Computed values

| crystal | space group | case | theory | result |
|---|---|---|---|---|
| orthorhombic Ti3Sn | - | - | r2SCAN | volume 17.8 Å³ per atom |
| Mo3CAs | #63 | - | HSE06 | density of states within about 0.2 eV of the Fermi level 0.549 states/eV per atom |
| Ta6Pt7 | #166 | - | PBEsol | lattice constant a 5.173 Å; lattice constant c 27.45 Å; density 19.20 g/cm³; mean distance to the nearest neighbour 2.670 Å |
| Sc5Zn4Al | #123 | - | OFR2 | density of states within about 0.2 eV of the Fermi level 0.747 states/eV per atom |
| ordered Mg0.25Cd0.75S | #166 | - | HSE06 | theoretical smallest direct gap 1.814 eV |
| Lu2NbVO8 | #5 | under 3 GPa | HSE06 | onset of strong absorption (10 per μm) 4.545 eV; reflectance at 589 nm 15.85 %; refractive index at 589 nm 2.323; extinction coefficient at 589 nm 0.000; refractive index at 193 nm 2.819; extinction coefficient at 193 nm 1.062 |
| Hf5Al2N3 | #166 | -0.5% [11-20] uniaxial strain | PET-MAD-S 1.6 (machine-learned potential) | energy relative to the unstrained cell 0.321 meV/atom; uniaxial stress, positive in tension -1.364 GPa |
| Pt2NiCuAl6 | #38 | - | PBEsol | volume 13.9 Å³ per atom |